First-principles data

formula	case	functional	remark	result
third transition state for Ga–Sb bond cleavage in GaCl2(H2O)-SbH2 (GaSb cluster model) by HBr in water	3 further explicit waters, etchant at 1 mol/L, its parts already together, a path on which the metal first binds the new group; at this point: Ga-Sb breaks	ωB97M-V/SMD//B3LYP-D4	the vibrations don't confirm a saddle	Ga-Sb Wiberg bond order (bond to the leaving group) 0.27; intrinsic atomic orbital charge on the central Ga 0.77 e; intrinsic atomic orbital charge on the leaving Sb 0.45 e
the third transition state in the aqueous cleavage of the Ga-Sb bond of GaCl2(H2O)-SbH2 (a cluster model of GaSb) by HCl	3 further explicit waters, etchant at 1 mol/L, its parts already together, a path on which the metal first binds the new group; at this point: Ga-Sb breaks	ωB97M-V/SMD//B3LYP-D4	the vibrations don't confirm a saddle	Ga-Sb Wiberg bond order (bond to the leaving group) 0.31; intrinsic atomic orbital charge on the leaving Sb 0.46 e